Simulation summary

Crystal & Space group & Case & Method & Remark & Result \\
\hline
clean NiSi(010) slab (Miller indices referred to the Pnma cell with b shortest) & - & Cl atom (bonded to Zr) of intact adsorbed ZrCl4, adsorption density 0.89 nm⁻² & PBEsol ΔSCF on r2SCAN+rVV10 geometries & not checked against measurements; the thin slab distorts; the surface is metastable, as it has a lower form; a bond of the surface opens & Cl 2p3/2 core-electron binding energy shift (ΔCEBE) relative to Cl bound to Zr in an isolated ZrCl$_4$ molecule once the adsorbate-free substrate's work function is added -3.03 eV \\
bare C54-TiSi2(001) & - & inhibitor layer of butylphosphonic acid (bound by BuPO3H2 → PC4H10O3* + H*), 1.57 nm² cell & rev-vdW-DF2//r2SCAN+rVV10 & r2SCAN+rVV10 missed its lab check on layers' densities and losses; sensitive to the site; the slab has a lower form & incremental reaction energy per molecule from 0 to 0.6 molecules per nm² -3.34 eV; incremental reaction energy per molecule from 0.6 to 1.3 molecules per nm² -3.40 eV; incremental reaction energy per molecule from 1.3 to 1.9 molecules per nm² -2.80 eV; incremental reaction energy per molecule from 1.9 to 2.6 molecules per nm² -2.88 eV; incremental reaction energy per molecule from 2.6 to 3.2 molecules per nm² -2.72 eV; incremental reaction energy per molecule from 3.2 to 3.8 molecules per nm² -2.20 eV \\
In-Zn-O in the amorphous phase (In:Zn at. ratio 1:2) & - & Zn atom (neighbours O at 1.89, 1.93 and 2.03 Å; H at 1.66 Å; nearest metal Zn at 2.90 Å; 1.66 Å from the defect) at interstitial H (charge 0; as H on metal; nearest metals Zn at 1.7 Å, Zn at 1.8 Å, Zn at 2.5 Å, Zn at 3.1 Å and In at 3.3 Å) & LAK on r2SCAN geometries & a learned potential made the glass; the structure isn't a minimum in HSE06; this form is never the stable one in HSE06 & integrated s spin density within the atom's PAW sphere -0.001 electrons; p contribution to the atom's net spin in its projector augmented-wave (PAW) sphere 0.017 electrons; local d spin magnetization in the PAW sphere 0.035 electrons \\
HfSiO4 & I41/amd & vacancy of Hf, charge +2, spin 1, about C2 symmetry, nucleus: O with 1 Si at 1.63 Å and 2 Hf at 2.12 to 2.33 Å, 2.65 Å from the atom with the most spin, mean of 2 alike & r2SCAN on HSE06 geometries & the state is in doubt; in a test radical the isotropic part was over 25% off the all-electron value & a$_{iso}$(¹⁷O) -5.73 MHz; ¹⁷O axial hyperfine parameter b with A∥ = a + 2b -5.11 MHz \\